First-principles data

Task: estimate the r2SCAN+rVV10 result for Sn3PSe2 (#139).
Answer: average Bader volume of Sn 22.2 Å³, average Bader volume of P 25.6 Å³ and average Bader volume of Se 28.5 Å³

Task: estimate the r²SCAN result for NaEuP4O12 (#14).
Answer: average Bader volume of Na 9.1 Å³, average Bader volume of Eu 14.8 Å³, average Bader volume of P 2.8 Å³ and average Bader volume of O 15.9 Å³